Calculated properties

When the reaction Ge-H* + HfCl4 → Ge-Cl* + HfHCl3 on Si0.5Ge0.5(100)-(2×1), with one H on each dimer atom (1.22 nm² cell) is calculated with r2SCAN+rVV10 (remark: one random arrangement of the alloy), the length of the new Ge-Cl bond in the product is 2.19 Å. When the etch step (*Ge)3GeCl + HCl(g) → (*Ge)2GeCl2 + *GeH (HCl breaking the Ge-Ge back bond) on Ge(111), with one Cl on each top Ge atom (1.25 nm² cell) is calculated with r2SCAN+rVV10, the length of the newly formed Ge-Cl bond in the product is 2.15 Å and the length of the newly formed Ge-H bond in the product is 1.54 Å.